{"compound": "epsilon-InSe", "space_group": "P-6m2", "method": "r²SCAN's bands fitted to HSE06's (with spin-orbit coupling)", "band gap of the bands used, in HSE06 with spin-orbit coupling [eV]": 1.13}
{"compound": "tetragonal cuprous sulfide", "system": "temperature: 900, bands: hse06, carriers: electrons, doping: 19", "method": "r²SCAN's bands fitted to HSE06's (with spin-orbit coupling)", "band gap of the bands used, in HSE06 with spin-orbit coupling [eV]": 1.46}
{"compound": "MgHg2Te3", "space_group": "Imm2", "system": "temperature: 600, bands: hse06, carriers: electrons, doping: 19", "method": "r²SCAN's bands fitted to HSE06's (with spin-orbit coupling)", "band gap of the bands used, in HSE06 with spin-orbit coupling [eV]": 0.73}
{"compound": "tetragonal barium peroxide", "space_group": "I4/mmm, No. 139", "method": "r²SCAN's bands fitted to HSE06's (with spin-orbit coupling)", "band gap of the bands used, in HSE06 with spin-orbit coupling [eV]": 3.80}
{"compound": "chalcopyrite cadmium silicon arsenide", "method": "r²SCAN's bands fitted to HSE06's (with spin-orbit coupling)", "band gap of the bands used, in HSE06 with spin-orbit coupling [eV]": 1.51}
{"compound": "RbCuHfSe3", "space_group": "P21/m", "method": "r²SCAN's bands fitted to HSE06's (with spin-orbit coupling)", "band gap of the bands used, in HSE06 with spin-orbit coupling [eV]": 1.14}
{"compound": "NaP2", "space_group": "C2/m, No. 12", "method": "r²SCAN's bands fitted to HSE06's (with spin-orbit coupling)", "band gap of the bands used, in HSE06 with spin-orbit coupling [eV]": 1.41}
{"compound": "Mg3BN3 (magnesium boron nitride)", "space_group": "P6_3/mmc, No. 194", "method": "r²SCAN's bands fitted to HSE06's (with spin-orbit coupling)", "band gap of the bands used, in HSE06 with spin-orbit coupling [eV]": 2.59}
{"compound": "AsSe2", "space_group": "P2_1, No. 4", "method": "r²SCAN's bands fitted to HSE06's (with spin-orbit coupling)", "band gap of the bands used, in HSE06 with spin-orbit coupling [eV]": 1.34}
{"compound": "CdGe2O5", "space_group": "P-1, No. 2", "method": "r²SCAN's bands fitted to HSE06's (with spin-orbit coupling)", "band gap of the bands used, in HSE06 with spin-orbit coupling [eV]": 3.69}
{"compound": "ternary skutterudite Rh2Ge3Se3", "space_group": "R-3, No. 148", "method": "r²SCAN's bands fitted to HSE06's (with spin-orbit coupling)", "band gap of the bands used, in HSE06 with spin-orbit coupling [eV]": 0.97}
{"compound": "SnGaInO5", "space_group": "P2/m, No. 10", "method": "r²SCAN's bands fitted to HSE06's (with spin-orbit coupling)", "band gap of the bands used, in HSE06 with spin-orbit coupling [eV]": 3.26}
{"compound": "As2TeSe2", "space_group": "C2/m", "method": "r²SCAN's bands fitted to HSE06's (with spin-orbit coupling)", "band gap of the bands used, in HSE06 with spin-orbit coupling [eV]": 0.92}
{"compound": "Ti2Ca3O7", "space_group": "Cmc2_1, No. 36", "method": "r²SCAN's bands fitted to HSE06's (with spin-orbit coupling)", "band gap of the bands used, in HSE06 with spin-orbit coupling [eV]": 4.06}
{"compound": "rocksalt barium telluride", "method": "r²SCAN's bands fitted to HSE06's (with spin-orbit coupling)", "band gap of the bands used, in HSE06 with spin-orbit coupling [eV]": 2.04}
{"compound": "ThBa3Te7", "space_group": "Imm2, No. 44", "method": "r²SCAN's bands fitted to HSE06's (with spin-orbit coupling)", "band gap of the bands used, in HSE06 with spin-orbit coupling [eV]": 0.66}